First-principles data

- KZnP in P63/mmc, (11-20) surface, 4.0 Å film: GAM electron affinity 1.60 eV
- PdNiIn3 in P-3m1, (10-10) surface, 11.5 Å film: HISS (remark: doubtful: it includes the strain energy of another functional's geometry) surface energy 1.34 J/m²
- CsCu2Np2RbS6 in No. 38: r2SCAN meta-GGA (remark: doubtful: it includes the strain energy of another functional's geometry) energy of formation -1.56 eV per atom
- Hf2N3Sc2 in No. 2, neutral point defect Sc_Hf, 28-atom host supercell, chemical potentials taken from the elemental phases: HSE06 hybrid DFT (remark: doubtful: it includes the strain energy of another functional's geometry) defect formation energy -0.48 eV
- HfMoSb4 in No. 8, point defect As_Sb (next to 3 Hf and 2 Mo), 1 of 32 replaced: HSE06 hybrid DFT substitution energy -0.25 eV
- Co2FeNi2 in No. 160: DFT-LDA net moment 1.38 μB per atom
- Al3InN6Sc2 in No. 164: DFT (PBEsol) theoretical widest gap near the Fermi level 1.155 eV, theoretical gap between filled and empty levels 1.155 eV
- Cl6GeTlV in No. 149, neutral point defect O_i, 27-atom simulation cell: r2SCAN+rVV10 net spin moment of the cell 4 μB, largest spin moment on one atom 1.640 μB